When Co at the Σ5 symmetric tilt grain boundary on the (310) plane with [001] tilt axis in fcc Ir (substitutional at an Ir site 2.3 Å from the GB plane, one solute per 0.94 nm²) is calculated with r²SCAN (remark: this method missed its lab check), the E_seg relative to a substitutional site in bulk Ir (negative if bound) is 0.07 eV.